Q: What does HSE06 give for SiSeS [P2_1/c]?
A: The electronic dielectric constant is 4.63, the refractive index n is 2.15, the optical anisotropy Δn is 0.336, the below-gap reflectance is 0.134 and the electronic polarizability αe is 9.81 Å³ per formula unit.

Task: estimate the HSE06 result for Zn2CuBaF8 [P-1].
Answer: electronic dielectric constant 2.21, refractive index n 1.49, optical anisotropy Δn 0.065, below-gap reflectance 0.038 and electronic polarizability αe 11.9 Å³ per formula unit

Q: What does HSE06 give for Pt4Zr2HfSb4 [I-42m]?
A: The electronic dielectric constant is 14.8, the refractive index n is 3.84, the optical anisotropy Δn is 0.060, the below-gap reflectance is 0.345 and the electronic polarizability αe is 49.8 Å³ per formula unit.

Q: What does r2SCAN and HSE06 give for SrCuIrO6 [C2]?
A: The electronic dielectric constant is 6.13, the ε0 − ε∞ is 6.44, the refractive index n is 2.48, the optical anisotropy Δn is 0.770, the below-gap reflectance is 0.180 and the electronic polarizability αe is 18.4 Å³ per formula unit.

Task: estimate the r2SCAN result for SnGa2SrO6 [R-3].
Answer: electronic dielectric constant 3.24, ε0 − ε∞ 6.93, refractive index n 1.80, optical anisotropy Δn 0.170, below-gap reflectance 0.082 and electronic polarizability αe 14.2 Å³ per formula unit

Task: estimate the r2SCAN and r2SCAN+rVV10 result for In2AsP [P-4m2].
Answer: electronic dielectric constant 11.0, ε0 − ε∞ 2.90, refractive index n 3.32, optical anisotropy Δn 0.007, below-gap reflectance 0.289 and electronic polarizability αe 19.7 Å³ per formula unit

Task: estimate the HSE06 result for FeNiZnF6 [P4_2nm].
Answer: electronic dielectric constant 2.38, refractive index n 1.54, optical anisotropy Δn 0.027, below-gap reflectance 0.046 and electronic polarizability αe 7.87 Å³ per formula unit

Q: What does r2SCAN give for Mg2Si2AsP3 [C2]?
A: The electronic dielectric constant is 7.97, the ε0 − ε∞ is 2.34, the refractive index n is 2.82, the optical anisotropy Δn is 0.062, the below-gap reflectance is 0.227 and the electronic polarizability αe is 28.6 Å³ per formula unit.